adsorbate-free Pd (111) facet, Ti atom (in C6H18N3Ti; bonded to 3 N, and to 3 Pd of the surface) of the adsorbed product of the step Ti(NMe2)4 → Ti(NMe2)3* + NMe2*, adsorbed at a surface density of 0.95 × 10¹⁴ per cm² by r2SCAN on r2SCAN+rVV10 geometries (remark: the product may have lower forms) => ground-state Bader charge of Ti 1.86 e, Bader charge of Ti with the core hole (hole charge included) 1.51 e, adsorbate Bader electron gain in the core-hole state (overstates charge transfer) 1.13
hexagonal GaN, Ti_i, charge +4, atom: Ti with 6 N at 1.82 to 2.68 Å and 6 Ga at 2.52 to 2.72 Å, part of the defect by r²SCAN => ground-state Bader charge of Ti 1.88 e
rutile O2Ti, Tc_Ti, q = +3 by r²SCAN => Q_Ti (Bader, single atom at r = 3.6 Å from the defect centre) 2.33 e, O Bader charge (mean of 3 atoms, 4.6 Å from defect centre) -1.14 e
TiN(001)–amorphous HfO2–TiN(001) junction, added Ti atom (bonded to 5 O at 1.88 to 2.17 Å and 1 N at 2.05 Å; 2.1 Å into the amorphous HfO2 from the electrode's outer plane) at Ti on Hf's site (2.1 Å into the amorphous HfO2 from the electrode's outer plane) in a stack by r²SCAN (remark: one small model of the interface; the stack has a lower, rebuilt form) => ground-state Bader charge of Ti 2.07 e, core-hole-induced increase in on-site electron occupation for bands within about 1 eV of E_F 1.38
NH-terminated TiN(111) (1 ML of NH on the sites of the next N layer), surface Ti atom (bonded to 6 N, and to N of the adsorbate; 0.8 Å below the adsorbate-free surface's top heavy atom) beside adsorbed atomic N, adsorbed at a surface density of 1.08 × 10¹⁴ per cm² by r2SCAN on r2SCAN+rVV10 geometries (remark: an idealized termination; a bond of the surface opens) => ground-state Bader charge of Ti 1.92 e, Bader charge of Ti with the core hole (hole charge included) 1.57 e
bare TiSi2 (001) substrate (C54 phase), surface Ti atom (bonded to 8 Si, and to N of the adsorbate; 0.1 Å above the adsorbate-free surface's top heavy atom) beside intact adsorbed MeNH2, adsorbed at a surface density of 0.64 × 10¹⁴ per cm² by r2SCAN on r2SCAN+rVV10 geometries (remark: the thin slab distorts; the surface is metastable, as it has a lower form) => ground-state Bader charge of Ti 1.33 e, Bader charge of Ti with the core hole (hole charge included) 0.93 e
an extra Ti atom in amorphous LaAlO3, charge +1, mean over cells by r²SCAN (remark: a learned potential made the glass; an electronic state is unsure) => Bader charge of Ti at the highest-energy point of the migration path 1.23 e, net spin moment at the migration saddle point 3 Bohr magnetons, d_min(Ti–X), X = any atom, migration saddle point 1.96 Å, E_strain of the glass (transition state of migration) 2.96 eV
hydroxylated wurtzite ZnO(10-10), with 3.0 terminal OH, 3.0 bridging OH and 3.0 H2O per nm², Ti atom (in C9H21O3Ti; bonded to 3 O, and to O of the surface) of the adsorbed product of the step O-H* + Ti(OiPr)4 → O-Ti(OiPr)3* + iPrOH, coverage 0.75 per nm² by r2SCAN on r2SCAN+rVV10 geometries (remark: the product may have lower forms; less sure, as electrons probably drifted into a level that the hole pulls down) => Bader charge of Ti with the core hole (hole charge included) 1.99 e, adsorbate Bader electron gain in the core-hole state (overstates charge transfer) 0.43
Al3Nb in I4/mmm, Ti_Al, most stable of the symmetry-inequivalent sites by r²SCAN => QTAIM atomic charge q(Ti) 0.96 e, μ(Ti) 0.25 Bohr magnetons, defect relaxation volume 3.0 Å3, closest Ti-Nb contact 2.77 Å, closest Ti-Al contact 2.87 Å
metal-insulator-metal stack (monoclinic HfO2(001), Ti3AlC(001) electrodes), Ti atom (bonded to 1 O at 2.03 Å, 1 H at 2.06 Å, 1 C at 2.13 Å and 3 Al at 2.71 to 3.05 Å; bonded to the added H; in the electrode's outer plane) at interstitial H (1.8 Å into the monoclinic HfO2(001) from the electrode's outer plane) in a stack by r²SCAN (remark: one small model of the interface; the stack's own moments are left out) => ground-state Bader charge of Ti 1.26 e
single Ti atom inserted into an organosilicate glass network (SiCOH) with a 2:3 ratio of methyl groups to Si atoms, q = +1, mean over supercells by r²SCAN (remark: the glass is a bond-switching model; an electronic state is unsure) => Bader charge of Ti at the highest-energy point of the migration path 1.52 e, net spin moment at the migration saddle point 1.5 Bohr magnetons, d_min(Ti–X), X = any atom, migration saddle point 1.99 Å, E_strain of the glass (transition state of migration) 5.97 eV
an extra Ti atom in hydrogenated amorphous silicon nitride (SiN:H) with 20% H, charge +1, mean over cells by r²SCAN (remark: the glass is a bond-switching model) => Bader net charge q_B of Ti at the initial site of the migration path 1.80 e, total magnetisation at the starting point of the migration path 1 Bohr magnetons, d_NN(Ti) in the initial state of migration 1.93 Å, strain energy of the glass in the initial state of migration 5.21 eV